Computed values

ωB97M-V//r²SCAN+rVV10 predicts that HCOOH adsorbed on α-cristobalite SiO2(101) with 2.4 OSiMe3 and 2.4 OH per nm² (coverage 0.61 per nm², reacted: C2H5O2 (with CH3 from the surface, on Si)) (remark: not checked against measurements; one of several forms of this termination; other products may be lower) has a reactive chemisorption energy, gas-phase reference (negative = exothermic) of -1.56 eV.